DFT results

Formula; Space group; Case; Functional; Result
Hf4C3O; Cmmm, #65; substitutional Si on the C site (Si_C) (site 1 of 2), on 1 of 12 sublattice sites; DFT-r2SCAN; "a-axis lattice constant 6.608 angstrom; b-axis lattice constant 9.311 angstrom; lattice parameter c 3.303 angstrom; average bond length at the dopant site (6 nearest neighbors) 2.433 angstrom; relative change in volume per atom 3.165 %"
KAg2VO4; I-42m, #121; (1 0 0) surface, 11.6 Å slab; HISS; calculated minimum vertical band gap 3.357 eV